formula  symmetry  theory  formation energy per atom [eV atom⁻¹]
Ru3BeGaSi  P3m1, no. 156  r2SCAN  -0.43
HfTaC2  Fd-3m, no. 227  r2SCAN  -0.93
In6AsP5  P3m1, no. 156  r2SCAN+rVV10  -0.34
La6PtBr10  P-1  r2SCAN+rVV10  -1.99
LiMo3Re3Te8  P1, no. 1  r2SCAN+rVV10  -0.31
TlBO2  R-3, no. 148  r2SCAN  -1.94
MnFeCo2Al4  R-3m, no. 166  r2SCAN  -0.35
Zn15Ti16RuO48  R3, no. 146  HSEsol  -2.59